Simulation summary

At the r²SCAN+rVV10 level, the reaction SiHCl3(g) → SiHCl2* + Cl* (dissociative adsorption) at two neighbouring top atoms (bare Si and bare Si) on H/Si(111) surface, H-covered everywhere but the reaction site (periodic surface cell, 1.15 nm²) shows a d(Si–Si) at the TS (bond formed) of 3.21 Å, a transition-state interatomic distance of the Cl–Si bond made in the reaction of 2.46 Å, a transition-state interatomic distance of the Si–Cl bond broken in the reaction of 2.17 Å and a minimum possible magnitude of the imaginary frequency at the saddle point of 106 cm-1.